HgZrS$_3$ (space group R$\bar{3}$c), (11$\bar{2}$0) slab, film thickness 9.9 Å; PBEsol; calculated bandgap energy: 1.0 eV
Mo4SSeTe6, freestanding sheet; PBEsol; density of states within about 0.4 eV of the Fermi energy: 0.351 states/eV per atom